First-principles data

When the reaction [C6H5S]* + Hf(NMe2)4 → NMe2* + [C6H5S]Hf(NMe2)3 (Hf(NMe2)4 = tetrakis(dimethylamido)hafnium) at a full inhibitor layer of benzenethiol (bound by PhSH + OH* → C6H5S* + H2O; 4.2 per nm²), less one molecule per cell, on amorphous HfO2 film surface with an areal OH density of 6.7/nm² (1.19 nm² cell) is calculated with r2SCAN+rVV10 (remark: not checked against measurements; from a constrained structure, not a true saddle; one patch of a glass that a learned potential made; the true top may be higher), the apparent barrier (transition state vs. separated reactants) is -0.72 eV and the activation energy from the adsorbed state is 0.17 eV.
When the reaction Mo(NtBu)2(NMe2)2 → Mo(NtBu)2(NMe2)* + NMe2* (Mo(NtBu)2(NMe2)2 = bis(tert-butylimido)bis(dimethylamido)molybdenum) at a full inhibitor layer of aniline (bound by aniline → C6H6N* + ½ H2; 4.5 per nm²) on bare TiN(100) (1.78 nm² cell) is calculated with r2SCAN+rVV10 (remark: not checked against measurements; from a constrained structure, not a true saddle), the apparent barrier (transition state vs. separated reactants) is 4.81 eV and the transition-state energy difference between the inhibited and uninhibited surfaces (inhibited − uninhibited, each at its best site) is 7.83 eV.
We ran HSE06-D3(BJ)//r2SCAN+rVV10 on the etch step (*O)2Si(CH3)2 + HF(g) + H2O(g) → (*O)SiF(CH3)2 + *OH + H2O(g) (HF breaking the Si-O back bond, with H2O as the proton's relay) on amorphous SiO2 with 4.1 Si-CH3 per nm² (at the Si that starts bonded to O at 1.64, O at 1.65, C at 1.84 and C at 1.85 Å, whose 1.65 Å bond breaks, 1.45 nm² cell) (remark: r2SCAN+rVV10 missed its lab check on barriers; may include the release of crowding strain; one patch of a glass that a learned potential made; one site of one small amorphous model) and found that its E(TS) − E(separated reactants) is 0.36 eV and its reverse activation energy relative to the adsorbed products is 1.16 eV.
When the reaction [C6H5N]H* + Ru(EtCp)(dmpd) → [C6H5N]Ru(EtCp)* + Hdmpd (Ru(EtCp)(dmpd) = (2,4-dimethylpentadienyl)(ethylcyclopentadienyl)ruthenium) at a full inhibitor layer of aniline (bound by aniline → C6H6N* + ½ H2; 1.9 per nm²) on clean Ru(0001) (1.57 nm² cell) is calculated with r2SCAN+rVV10 (remark: not checked against measurements), the apparent barrier (transition state vs. separated reactants) is 1.06 eV, the activation energy from the adsorbed state is 2.15 eV, the reaction energy with the products still adsorbed, referenced to the separated reactants is 0.54 eV and the reaction energy from the separated reactants to the separated products is -0.93 eV.
We ran rev-vdW-DF2//r2SCAN+rVV10 on the reaction [C2H3O2]* + HfCpCl3 → Cl* + [C2H3O2]Hf(C5H5)Cl2 (HfCpCl3 = trichloro(cyclopentadienyl)hafnium) at a full inhibitor layer of acetic acid (bound by AcOH + NH2* → C2H3O2* + NH3; 4.3 per nm²) on amorphous Si3N4 with surface densities of 4.3 NH2 and 4.3 NH per nm² (1.16 nm² cell) (remark: not checked against measurements; from a constrained structure, not a true saddle; its edge-sharing tetrahedra may be unusually reactive; one patch of a glass that a learned potential made; the slab has a lower form; the true top may be higher) and found that its apparent barrier (transition state vs. separated reactants) is 0.47 eV and its activation energy from the adsorbed state is 1.19 eV.
We ran rev-vdW-DF2//r2SCAN+rVV10 on the reaction HfI4 → HfI3* + I* at a full inhibitor layer of butanethiol (bound by BuSH → C4H9* + S* + ½ H2; 2.7 per nm²) on bare W(110) (1.48 nm² cell) (remark: not checked against measurements; from a constrained structure, not a true saddle; the inhibitors move aside, over an unknown barrier; the top may be a constrained point on the way into the layer) and found that its apparent barrier (transition state vs. separated reactants) is -0.08 eV and its transition-state energy difference between the inhibited and uninhibited surfaces (inhibited − uninhibited, each at its best site) is 4.62 eV.
When the reaction [C2H3O2]* + Hf(NMe2)4 → NMe2* + [C2H3O2]Hf(NMe2)3* (Hf(NMe2)4 = tetrakis(dimethylamido)hafnium) at a full inhibitor layer of acetic acid (bound by AcOH → C2H3O2* + ½ H2; 6.8 per nm²), less one molecule per cell, on clean Co(0001) (1.47 nm² cell) is calculated with rev-vdW-DF2//r2SCAN+rVV10 (remark: not checked against measurements; from a constrained structure, not a true saddle; the true top may be higher), the apparent barrier (transition state vs. separated reactants) is 1.44 eV and the activation energy from the adsorbed state is 2.17 eV.
We ran HSE06-D3(BJ)//r2SCAN+rVV10 on the reaction [C5H7O2]* + Ru(tmm)(CO)3 → [C5H7O2]Ru(tmm)(CO)2* + CO (Ru(tmm)(CO)3 = tricarbonyl(trimethylenemethane)ruthenium) at a full inhibitor layer of acetylacetone (enol) (bound by Hacac + OH* → C5H7O2* + H2O; 2.0 per nm²) on amorphous TiO2 film surface with an areal OH density of 4.1/nm² (1.46 nm² cell) (remark: not checked against measurements; one patch of a glass that a learned potential made) and found that its apparent barrier (transition state vs. separated reactants) is 0.92 eV, its activation energy from the adsorbed state is 1.86 eV, its reaction energy with the products still adsorbed, referenced to the separated reactants is 0.80 eV and its reaction energy from the separated reactants to the separated products is 0.99 eV.
When the reaction [O]* + MoO2Cl2 → Cl* + [O]MoO2Cl* at a full inhibitor layer of pivalic acid (bound by tBuCOOH → C5H9O* + O* + ½ H2; 2.6 per nm²) on clean Mo(110) (1.54 nm² cell) is calculated with rev-vdW-DF2//r2SCAN+rVV10 (remark: not checked against measurements; the top may be a constrained point on the way into the layer), the apparent barrier (transition state vs. separated reactants) is -0.11 eV.
We ran r2SCAN+rVV10 on the reaction Hf-O + NH3 → Hf-NH2 + H-O of one molecule with one Hf-O bond in amorphous HfSiO4 (mean over 3 typical bonds) (remark: barely checked against measurements; a learned potential made the glass; probably about 0.2 eV too low, to judge by coupled cluster on molecules; the search is unsure in glasses with a metal; at some sites the attacked bond doesn't fully break) and found that its energy of the activated complex relative to the free gas and the bare glass is 1.33 eV.
We ran r2SCAN+rVV10 on the reaction O-H* + Mo(PhEt)2 → O-Mo(PhEt)(PhEt·H)* (Mo(PhEt)2 = bis(ethylbenzene)molybdenum) at a full inhibitor layer of butylphosphonic acid (bound by BuPO3H2 + OH* → PC4H10O3* + H2O; 5.4 per nm²) on amorphous Al2O3 with 7.2 OH per nm² (1.11 nm² cell) (remark: not checked against measurements; a surface atom is drawn up, over an unknown barrier; from a constrained structure, not a true saddle; one patch of a glass that a learned potential made; the reference layer relaxed to a lower form; the slab has a lower form) and found that its apparent barrier (transition state vs. separated reactants) is 15.37 eV and its transition-state energy difference between the inhibited and uninhibited surfaces (inhibited − uninhibited, each at its best site) is 15.10 eV.
When the reaction Si-Si + H2O → Si-OH + H-Si of one molecule with one Si-Si bond in hydrogenated amorphous silicon (a-Si:H) containing 10% hydrogen (H12Si108 supercell) (at one 2.37 Å bond picked as typical, with the attacked Si bonded to 4 Si, and the leaving Si to 4 Si at angles of 90°, 96° and 116° to the bond) is calculated with r2SCAN on r2SCAN+rVV10 geometries (remark: barely checked against measurements; a learned potential made the glass; some cells of the glass have a lower form; probably about 0.2 eV too low, to judge by coupled cluster on molecules; the highest of 2 saddles; a higher saddle may lie on the way), the energy of the activated complex relative to the free gas and the bare glass is 2.88 eV.